{"compound": "Si-terminated HfSi(210) slab with SiHCl3 adsorbed (bulk axes b < c < a)", "method": "rev-vdW-DF2", "remark": "this method missed its lab check on binding energies; some starts fell apart, so it may be short-lived", "harmonic free energy of adsorption at 10 Pa (200 °C) [eV]": -0.47, "harmonic free energy of adsorption at 10 Pa (300 °C) [eV]": -0.22, "harmonic free energy of adsorption at 10 Pa (400 °C) [eV]": 0.03}
{"compound": "EtCpH(ads) on Ir(211)", "system": "EtCpH: 1-ethylcyclopentadiene", "method": "rev-vdW-DF2", "remark": "this method missed its lab check on binding energies", "harmonic free energy of adsorption at 10 Pa (200 °C) [eV]": -2.02, "harmonic free energy of adsorption at 10 Pa (300 °C) [eV]": -1.72, "harmonic free energy of adsorption at 10 Pa (400 °C) [eV]": -1.42}
{"compound": "cyclo[C(CH2CH3)CH2CH2CH2CH] adsorbed on Mo(110)", "method": "rev-vdW-DF2", "remark": "this method missed its lab check on binding energies", "harmonic free energy of adsorption at 10 Pa (200 °C) [eV]": -0.38, "harmonic free energy of adsorption at 10 Pa (300 °C) [eV]": -0.09, "harmonic free energy of adsorption at 10 Pa (400 °C) [eV]": 0.21}
{"compound": "MoOBr2 on tetragonal MoSi2(112) with Si termination", "method": "rev-vdW-DF2", "remark": "this method missed its lab check on binding energies; some starts fell apart, so it may be short-lived", "harmonic free energy of adsorption at 10 Pa (200 °C) [eV]": -2.76, "harmonic free energy of adsorption at 10 Pa (300 °C) [eV]": -2.45, "harmonic free energy of adsorption at 10 Pa (400 °C) [eV]": -2.15}
{"compound": "MeCpH adsorbed on Rh(211)", "system": "MeCpH: 1-methylcyclopentadiene", "method": "RPBE//rev-vdW-DF2", "remark": "the same calculation in rev-vdW-DF2 missed its lab check on binding energies", "harmonic free energy of adsorption at 10 Pa (200 °C) [eV]": 0.01, "harmonic free energy of adsorption at 10 Pa (300 °C) [eV]": 0.29, "harmonic free energy of adsorption at 10 Pa (400 °C) [eV]": 0.58}
{"compound": "cyclo[CH(SiH3)CHCHCHCH] adsorbed on Si-terminated TiSi(210) (axes b < c < a)", "method": "optB88-vdW//rev-vdW-DF2", "remark": "the same calculation in rev-vdW-DF2 missed its lab check on binding energies", "harmonic free energy of adsorption at 10 Pa (200 °C) [eV]": -0.22, "harmonic free energy of adsorption at 10 Pa (300 °C) [eV]": 0.08, "harmonic free energy of adsorption at 10 Pa (400 °C) [eV]": 0.37}
{"compound": "AlBrCl2 adsorbed on the Al-terminated Al3Ti(110) surface", "method": "r2SCAN+rVV10//rev-vdW-DF2", "remark": "the same calculation in rev-vdW-DF2 missed its lab check on binding energies", "harmonic free energy of adsorption at 10 Pa (200 °C) [eV]": -0.87, "harmonic free energy of adsorption at 10 Pa (300 °C) [eV]": -0.61, "harmonic free energy of adsorption at 10 Pa (400 °C) [eV]": -0.35}
{"compound": "Ru(tmm)(CO)3 adsorbed on Ru/Si-terminated CsCl-type RuSi(110)", "system": "tmm: trimethylenemethane", "method": "rev-vdW-DF2", "remark": "this method missed its lab check on binding energies", "harmonic free energy of adsorption at 10 Pa (200 °C) [eV]": 0.79, "harmonic free energy of adsorption at 10 Pa (300 °C) [eV]": 1.04, "harmonic free energy of adsorption at 10 Pa (400 °C) [eV]": 1.29}
{"compound": "Al(CH3)Br2 adsorbed on the Al-terminated Al3Ta(110) surface", "method": "RPBE//rev-vdW-DF2", "remark": "the same calculation in rev-vdW-DF2 missed its lab check on binding energies", "harmonic free energy of adsorption at 10 Pa (200 °C) [eV]": 0.15, "harmonic free energy of adsorption at 10 Pa (300 °C) [eV]": 0.42, "harmonic free energy of adsorption at 10 Pa (400 °C) [eV]": 0.68}
{"compound": "CH3 adsorbed on Co/Si-terminated CoSi(100)", "method": "optB88-vdW//rev-vdW-DF2", "remark": "the same calculation in rev-vdW-DF2 missed its lab check on binding energies", "harmonic free energy of adsorption at 10 Pa (200 °C) [eV]": -0.97, "harmonic free energy of adsorption at 10 Pa (300 °C) [eV]": -0.72, "harmonic free energy of adsorption at 10 Pa (400 °C) [eV]": -0.47}
{"compound": "NbBr4 adsorbed on the Si-terminated NbSi2(10-12) surface", "method": "rev-vdW-DF2", "remark": "this method missed its lab check on binding energies", "harmonic free energy of adsorption at 10 Pa (200 °C) [eV]": -1.87, "harmonic free energy of adsorption at 10 Pa (300 °C) [eV]": -1.57, "harmonic free energy of adsorption at 10 Pa (400 °C) [eV]": -1.28}
{"compound": "Al(C2H5)2(acac) adsorbed on Al-terminated RuAl(100)", "system": "acac: acetylacetonate", "method": "optB88-vdW//rev-vdW-DF2", "remark": "the same calculation in rev-vdW-DF2 missed its lab check on binding energies", "harmonic free energy of adsorption at 10 Pa (200 °C) [eV]": -1.29, "harmonic free energy of adsorption at 10 Pa (300 °C) [eV]": -0.94, "harmonic free energy of adsorption at 10 Pa (400 °C) [eV]": -0.60}